LiIn (Fd-3m); revPBE; bulk modulus: 30 GPa [observed: bulk modulus 39 GPa (NaTl type)]
TiOCl (Pmmn); DFT (r2SCAN); spin moment of Ti: 0.65 μB